DFT results

We ran r²SCAN on a (11-20) slab of ScCuO2 (≈10-Å-thick layer) and found that its ionization energy is 4.29 eV.
We ran rVV10 on a 2D form of Bi3Sb3S2Te7 (P1) (2 monolayers) (remark: doubtful) and found that its ionization energy is 4.96 eV.
We ran PBEsol on the (010) surface of CsAsH2 (Cm) (8.9 Å film) and found that its ionization energy is 3.26 eV.
When the (100) surface of Rb2PBr5 (I4mm) (19.3 Å film) is calculated with PBEsol, the ionization energy is 5.76 eV.
When a Mn3ReO6(010) slab (P2_1/c) (5.2 Å thick) is calculated with r²SCAN (remark: not the ground state), the ionization energy is 4.77 eV.
When a LuH2O2Cl(010) slab (P2_1/m) (3.5 Å thick) is calculated with r²SCAN, the ionization energy is 6.97 eV.
We ran HSE03 on the (100) surface of KCaAs (P4/nmm) (10.1 Å film) and found that its ionization energy is 3.44 eV.
We ran HSE06 on a Sr2Sn(001) slab (Pnma) (20.0 Å thick) and found that its ionization energy is 2.61 eV.
When a Hg3SeTe2(100) slab (I-4m2) (9.1 Å thick) is calculated with PBEsol+D3, the ionization energy is 4.90 eV.
When a CaPuO4(11-20) slab (R-3m) (3.8 Å thick) is calculated with HSE06, the ionization energy is 5.47 eV.
When the (100) surface of MgHgSe2 (Pna21) (11.1 Å film) is calculated with PBEsol, the ionization energy is 5.83 eV.
When a MgBe2N2(10-11) slab (P-3m1) (13.6 Å thick) is calculated with PBEsol, the ionization energy is 4.05 eV.
We ran mBEEF on a 2D form of In2ZrI6 (R-3) (4 monolayers) and found that its ionization energy is 5.97 eV.
We ran HSE06 on a CsClF6(11-20) slab (R-3m) (14.3 Å thick) and found that its ionization energy is 8.56 eV.
When a Tl2ZnSnSe4(100) slab (I-42m) (8.0 Å thick) is calculated with PBEsol, the ionization energy is 5.74 eV.
We ran r2SCAN+rVV10 on a neutral molybdenum vacancy in a sheet of MnTeMoO6 (periodic cell with 36 atoms) (remark: doubtful) and found that its ionization energy is 5.84 eV.